First-principles data

According to OFR2, Fe4IrCuGe2 [#115] (remark: doubtful: it includes the strain energy of another functional's geometry) has an energy of formation of -0.01 eV per atom.

According to PET-OMat-S (machine-learned potential), FeCoSi [#194] has a lowest optical phonon at the zone centre (negative if imaginary) of -143.7 cm⁻¹.